{"formula": "amorphous oxide of In and Zn in the atomic ratio 1:2", "case": "O atom (neighbours Zn at 1.97 Å (which has 4 O), In at 2.07 Å (5 O), Zn at 2.10 Å (5 O), Zn at 2.41 Å (4 O); 2.37 Å from the defect) at an O vacancy (charge +2; the missing O was bonded to 2 In and 2 Zn; nearest metals Zn at 2.3 Å, Zn at 2.3 Å, In at 2.7 Å, In at 3.0 Å and Zn at 3.0 Å)", "xc": "HSE06 ΔSCF on r2SCAN geometries", "remark": "not checked against measurements; a learned potential made the glass; without the cell's charged background, about 0.2 eV higher per unit of positive charge", "ΔEB(O 1s) with respect to the pristine-film O average [eV]": 0.25}
{"formula": "silicon carbide", "sg": "F4̄3m, no. 216", "case": "W substituting for Si at the Si core of a 90° Shockley partial, Burgers vector 1/6⟨112⟩, line along ⟨110⟩, glide plane (111), core structure: glide set, with the double-period reconstruction, one defect per 12.3 Å of line", "xc": "DFT (r2SCAN)", "d_min(W–X) in bulk, X = any neighboring atom, charge state +1 [Å]": 1.99, "q_Löwdin(W), bulk, defect charge +1 [e]": 1.16, "Hirshfeld magnetic moment of W in the bulk in charge state +1 [μ_B]": 0.67}